## LaGaTe2 in P21/m, start: r²SCAN
GW (G0W0@r2SCAN) results
calculated band gap: 1.60 eV

## Zr$_4$C$_3$N in No. 166
r2SCAN results
plasma energy in r2SCAN: 4.37 eV
resistivity at 300 K of a square wire 8 nm wide in r2SCAN: 33.7 μΩ cm
phonon-limited resistivity at 77 K by Ziman's formula in r2SCAN: 0.81 μΩ cm
Drude lifetime of the electrons at 300 K in r2SCAN: 18.2 fs
rise of the phonon-limited resistivity with temperature at 300 K in r2SCAN: 0.500 % per K
ratio of the highest to the lowest resistivity by direction in r2SCAN: 1.97

## In$_2$GeS$_4$ in No. 12
HSE06 with spin-orbit coupling where it matters, averaged at 300 K, over all directions results
mean hole mass in HSE06: 0.43 mₑ

## Cu2ZnSiSe4 in Pmn21
HSE06+D3 results
calculated band gap: 1.86 eV
experimental value: band gap = 2.2 eV (wurtz-stannite, indirect, E parallel to c, extrapolated to 0 K)

## HfZr5Si4 in P4/m
the Boltzmann equation for a metal (r2SCAN, scaled by Ziman's formula, with PBEsol's spin-orbit correction) results
phonon-limited resistivity at 77 K by Ziman's formula in r2SCAN, with any correction for spin-orbit coupling: 4.94 μΩ cm

## Ag$_2$MgSiS$_4$ in No. 7
r2SCANh results
static dielectric constant: 7.4

## BaZn$_2$Sn$_2$ in No. 129
r2SCAN results
bulk modulus: 50 GPa

## Ti$_6$C$_2$N in No. 136, (110) surface plane
r2SCAN results
work function: 3.51 eV